Simulation summary

Calculations on VW₅B₃ (vanadium tungsten boride) [Cm, monoclinic] with r²SCAN yield a shear modulus of 183 GPa and a Young's modulus of 462 GPa.
Calculations on Fm-3m Ir(110) on R-3c LaAlO3(10-14) with r2SCAN+rVV10 with HSE06 band edges (remark: this method failed a lab check: a barrier's change between two metals on one substrate) yield an electron barrier of 2.28 eV and a hole barrier of 2.97 eV.
Calculations on Fm-3m Ag(111) on Fm-3m K2Te(111) with r2SCAN+rVV10 (remark: this method failed a lab check: work of separation) yield a work of separation of 0.457 J/m².
With r2SCAN+rVV10 with HSE06 band edges, we obtain for a film of ilmenite-type CaSnO₃(011̄2) on tetragonal GeO₂(110) a valence offset (film less substrate) of -0.00435 eV and a conduction offset (film less substrate) of 1.05 eV.
Calculations on rhombohedral perovskite CuLaO₃ with r2SCAN+U yield a density of 7.21 g/cm³ and an energy above competing phases of 14 meV/atom.
Calculations on CaF₂(111) covered by SrCl₂(111) with r2SCAN+rVV10 yield a work of separation of 0.331 J/m², a shortest distance across of 2.45 Å and an interface dipole of 1.18 eV.
With r2SCAN+rVV10, we obtain for PdBi₂/ML Bi₂Se₃ a unrelaxed work of separation of 0.399 J/m², a spacing of 3.15 Å, a work function of the contact of 3.85 eV and a change of vacuum level on adding the sheet of 0.729 eV.
Calculations on LiOH(001) covered by TiN(100) with r2SCAN+rVV10 (remark: this method failed a lab check: work of separation) yield a work of separation of 0.567 J/m².